Simulation summary

According to r2SCAN+rVV10, B3-type GaN with cation-site occupancies of 16.7% Zn and 8.33% Ta (cell and ions relaxed to zero stress, single Ga₃₆Zn₈Ta₄N₄₈ SQS cell) has an effective coordination number around Ga of 3.9, a d_mean(Ga), bond length of 1.944 angstrom, an effective coordination number around Ta of 4.0, a d_mean(Ta), bond length of 1.943 angstrom, an effective coordination number around Zn of 3.8 and a d_mean(Zn), bond length of 2.013 angstrom.

At the rev-vdW-DF2 level, an ordered monolayer of the alcohol C18H38O (R-OH → RO* + ½ H2, R = octadecyl) on bare Mo(110) (4.77 molecules per nm², 1 per cell) (remark: this kind of calculation missed its lab check; such tilts were far too large) shows a tail tilt angle θ from the surface normal of 33 deg.

According to detailed balance with unit sticking on r2SCAN+rVV10//rev-vdW-DF2, CH3NH2 adsorbed on Si-terminated NbSi2(10-12) (remark: the same calculation in rev-vdW-DF2 missed its lab check on binding energies; the surface itself rearranges) has a log10 of the desorption rate constant in s⁻¹ at 200 °C of 4.4, a log10 of the desorption rate constant in s⁻¹ at 300 °C of 6.5 and a log10 of the desorption rate constant in s⁻¹ at 400 °C of 8.0.

At the ωB97X-D3(BJ) level, gaseous CrOBr2⁺ (doublet, cation of: dibromooxochromium) shows a harm. freq. (mode 1/6, ascending) of 54 cm⁻¹, a harm. freq. (mode 2/6, ascending) of 122 cm⁻¹, a harm. freq. (mode 3/6, ascending) of 231 cm⁻¹, a harm. freq. (mode 4/6, ascending) of 301 cm⁻¹, a harm. freq. (mode 5/6, ascending) of 453 cm⁻¹ and a harm. freq. (mode 6/6, ascending) of 1190 cm⁻¹.

At the CCSD(T)//PBE0-D3(BJ) level, the gas-phase reaction Al(CH3)2F → Al(CH2)F + CH4 (remark: not checked against measurements) shows a molar reaction enthalpy at 298 K of 285.2 kJ mol⁻¹.

According to r2SCAN+rVV10, a B atom (bonded to 3 Cl, and to Si of the surface) of intact adsorbed BCl3 on bare Pnma-NiSi(010) (shortest cell edge along b) (surface coverage 0.89 nm⁻²) (remark: the thin slab distorts; the surface is metastable, as it has a lower form; at best metastable, as a reacted form is lower) has a shortest B–Cl bond length of 1.79 angstrom, a length of the longest boron–chlorine bond of 2.05 angstrom, an adsorbate–substrate bond distance d(B–Si) of 2.08 angstrom and a Δz above the uppermost heavy atom of the adsorbate-free surface of 2.0 angstrom.

At the HSE06 level, interstitial H near the Si₃N₄/Al₀.₂₅Ga₀.₇₅N interfaces on both polar faces (5.4 Å into the amorphous Si3N4 from interface 2, the N face, (000-1), of Al0.25Ga0.75N against Si3N4, bonded to 1 N at charge +1, bonded to 1 Si at charge -1, Fermi level at the VBM of Al0.25Ga0.75N, against H2 molecules) (remark: one site in one model; includes a wider rearrangement of the stack; not converged with the cell's size; not checked against measurements) shows a formation energy (q = 0) of 1.25 eV.

At the HSE06 + Boltzmann transport with a constant relaxation time level, C14 SrMg2 [P63/mmc] (r2SCAN structure) (remark: the same calculation in r2SCAN missed its lab check on Hall coefficients for a constant mean free path) shows a weak-field ordinary Hall coefficient at 295 K with the magnetic field along the a axis of 9.00 ×10⁻¹⁰ m³/C, a weak-field ordinary Hall constant at 295 K for a c-axis field (positive if hole-like) of 3.23 ×10⁻¹⁰ m³/C and an ordinary Hall coefficient R_0 in the weak-field limit at 295 K, averaged over directions (negative for electron-like carriers) of 7.08 ×10⁻¹⁰ m³/C.

At the ωB97M-V/SMD//B3LYP-D4 level, the aqueous-phase reaction of HCl with GeH₂(GeH₃)–OH (germanium cluster model) that breaks the Ge–O bond (explicit solvation by 3 extra waters, 1 molar etchant in preassociated form, associative channel) (remark: this method missed its lab check) shows a gas-phase electronic contribution to ΔG‡ at 25 °C of -24.4 kJ mol⁻¹, a solvation part of ΔG_act (continuum model, T = 25 °C) of -0.5 kJ mol⁻¹, a ΔZPE term of the free-energy barrier ΔG‡ at 25 °C of -0.7 kJ mol⁻¹, a thermal enthalpy component of the free energy barrier at 25 °C of 1.4 kJ mol⁻¹ and an entropic contribution (−TΔS‡) to the Gibbs free energy of activation at 25 °C of 48.0 kJ mol⁻¹.

According to r2SCAN+rVV10, wurtzite GaN co-doped with Li (12.5% of cation sites) and Nb (12.5% of cation sites) (cell and ions relaxed to zero stress, single Ga₃₆Li₆Nb₆N₄₈ SQS cell) has an average AIM (Bader) charge of Ga of 1.65 e, an average AIM (Bader) charge of Nb of 2.37 e, an average AIM (Bader) charge of Li of 0.87 e and an average AIM (Bader) charge of N of -1.65 e.

According to transition-state theory with Eckart tunneling on r2SCAN-D4//ωB97X-D3(BJ), the homogeneous gas-phase silylation step AlH(CH₃)₂ + SiHCl₃ → Al(SiCl₃)(CH₃)₂ + H₂ (remark: not checked against measurements) has a log10 k at 100 °C (high-pressure limit, k in cm³ molecule⁻¹ s⁻¹) of -24.2, a log10 k at 200 °C (high-pressure limit, k in cm³ molecule⁻¹ s⁻¹) of -22.3, a log10 k at 300 °C (high-pressure limit, k in cm³ molecule⁻¹ s⁻¹) of -20.9 and a log10 k at 400 °C (high-pressure limit, k in cm³ molecule⁻¹ s⁻¹) of -20.0.

At the r2SCAN+rVV10 level, a 3-atom Mo cluster on α-cristobalite SiO2(101) with 2.4 OSiMe3 and 2.4 OH per nm² (lowest form found, unreacted with the surface) (remark: this method missed its lab check; may include a change of the surface itself; an atom lies within the surface; rests on an intact structure that is metastable against reacting with the surface) shows an E_f/atom, referenced to the bulk metal of 4.08 eV and an E_b/n relative to isolated gas-phase atoms (positive = bound) of 1.91 eV.

At the one-shot HSE06 on r2SCAN+rVV10 orbitals and geometries level, an isolated slab with 6 metal-atom layers built from bulk ferroelectric Pca21 HfO₂ in the (010) orientation (polar axis: c, adsorbates: none) (remark: not checked against measurements) shows a surface energy γ (mean of both faces) of 1.9 J/m^2, a relative energy with the bulk monoclinic (P21/c) phase set to zero of 601.4 meV per cation and a polymorph energy of the bulk from which the slab was cut, measured from the monoclinic (P21/c) bulk of 71.9 meV per cation.

According to HSE06, P on Si's site with added H near the interface of HfO2/SiO2 on Si0.75Ge0.25(001) strained to Si (d = 3.1 Å into Si₀.₇₅Ge₀.₂₅, measured from interface 1 (SiO₂ on the upper (001) face of Si₀.₇₅Ge₀.₂₅)) (remark: one site in one model; one charge is only metastable; the passivant doesn't stay bonded at the defect; its depth differs with its charge; this method missed its lab check) has an E(+1/0) − E_V, with E_V of Si₀.₇₅Ge₀.₂₅ of -0.44 eV.

According to binary-encounter-Bethe (BEB) theory on Hartree-Fock orbitals with an ωB97M-V threshold, gaseous MoCl2(NCMe)2 (name: bis(acetonitrile)dichloromolybdenum) (remark: not checked against measurements; Hartree-Fock's electronic state may differ from DFT's) has an electron-impact ionization rate constant (Maxwellian EEDF, T_e = 2 eV) of 1.3e-15 m³/s, an electron-impact ionization rate constant (Maxwellian EEDF, T_e = 3 eV) of 7.9e-15 m³/s, an electron-impact ionization rate constant (Maxwellian EEDF, T_e = 5 eV) of 4.2e-14 m³/s and an electron-impact ionization rate constant (Maxwellian EEDF, T_e = 10 eV) of 1.9e-13 m³/s.

At the HSE06 level, Pca21-phase ZrO₂ with tin on 6.25% of its cation sites and charge-uncompensated vacancies on 1.56% of its O sites (cell and ions relaxed to zero stress, single Zr₃₀Sn₂O₆₃ SQS cell) (remark: not checked against measurements) shows a Hill-averaged bulk modulus of 184 GPa and an arithmetic mean of the Voigt and Reuss shear moduli of 98 GPa.

According to LAK + Boltzmann transport with a constant mean free path, BaMgSi [P4/nmm, No. 129] (relaxed using the r2SCAN functional) (remark: not checked against measurements; its Fermi surface is small, so slight doping could change this greatly) has a transverse Lorentz-force magnetoresistance Δρ/ρ (mean over three axes, B × MFP = 100 T nm) of 2.9 %, a transverse Lorentz-force magnetoresistance Δρ/ρ (mean over three axes, B × MFP = 1000 T nm) of 97 %, an orbital Δρ/ρ (B ∥ I, three-axis average, Bℓ = 100 T nm) of 0.68 % and an orbital Δρ/ρ (B ∥ I, three-axis average, Bℓ = 1000 T nm) of 4.6 %.

According to r2SCAN + T-matrix and Boltzmann transport, a calcium substitutional (Ca_C) in cubic diamond (carbon) (q = -1, 1 unpaired spin, without phonon-carrier scattering) (remark: this method missed its lab check on dopants that give free carriers; leaves out scattering by the defect's spin or reorientation; rough, as it's largely extrapolated to long waves) has a lattice part of the thermal conductivity at room temperature with 1 × 10²¹ defects per cm³ of 124 W/(m K).

At the r2SCAN + T-matrix and Boltzmann transport level, Fe on Ga's site in wurtzite GaN [P63mc] (charge +1, 4 unpaired electrons, no free-carrier scattering, 1e20 defects/cm³) (remark: this method missed its lab check on dopants that give free carriers; the defect's scattering is probably a little low; leaves out scattering by the defect's spin or reorientation; sensitive to a small gap between the defect's levels) shows a 300 K lattice thermal conductivity k_⊥c of 135 W/(m K) and a c-axis lattice thermal conductivity κ_L at room temperature of 134 W/(m K).

At the r²SCAN level, W impurity at the (112̄1) symmetric tilt boundary with [11̄00] tilt axis in hexagonal close-packed Ru (Ru-site substitution in the boundary plane, coverage one solute per 0.84 nm²) (remark: this method missed its lab check) shows an E_seg relative to a substitutional site in bulk Ru (negative if bound) of -0.13 eV.

At the RPBE//r2SCAN+rVV10 level, the reaction HI(g) → I(surface) + 1/2 H2(g) on Ag(111) surface carrying 4.6 adsorbed iodine atoms per nm², with no termination before adsorption (in-plane supercell area: 0.86 nm2) (remark: r2SCAN+rVV10 missed its lab check) shows an average ΔE of reaction over the coverage range from zero to the present coverage of -0.95 eV.

According to BEEF-vdW on rev-vdW-DF2 geometries, an ordered monolayer of the thiol C11H24OS (R-SH → RS* + ½ H2, R = 11-hydroxyundecyl) on pristine TiN(100) (remark: not checked against measurements; a small difference, which magnifies errors) has a reaction energy per additional molecule as coverage goes from 3.20 to 3.74 nm⁻² (negative if favourable) of -0.1 eV and a reaction energy per additional molecule as coverage goes from 3.74 to 4.48 nm⁻² (negative if favourable) of -2.8 eV.

According to PBE0-D3(BJ)//ωB97X-D3(BJ), vapor-phase SiF₂ insertion into a bond of TiCl₄ producing Ti(SiClF₂)Cl₃ (remark: the same calculation in ωB97M-V missed its lab check on transition metals' reaction enthalpies) has a ΔH of reaction at 298 K of -77.8 kJ mol⁻¹.

At the LAK + Boltzmann transport level, fcc Cu(110) under a thin melt-quenched Al2O3 layer (layer of 51 atoms per nm², mean of 2 samples, 108 Å² surface cell) (remark: the same calculation in r2SCAN missed its lab check; a learned potential made the layer) shows a diffuse scattering fraction 1 - p (0 for specular scattering) of 0.459, a surface-scattering contribution to the resistivity–thickness product per surface, thick-film limit, averaged over current directions of 6.05 μΩ cm nm, a thickness-normalized surface resistivity contribution, Δρ·t per surface, thick film, [11̄0] current direction of 6.25 μΩ cm nm and a thickness-normalized surface resistivity contribution, Δρ·t per surface, thick film, [001] current direction of 5.86 μΩ cm nm.